Simulation summary

Crystal  Space group  Functional  Magnetic moment [Bohr magnetons per atom]
Ti2ZnPb  Cmmm  r²SCAN  0.0
Pd2V5Mo2N6  P3m1  r²SCAN+rVV10  0.0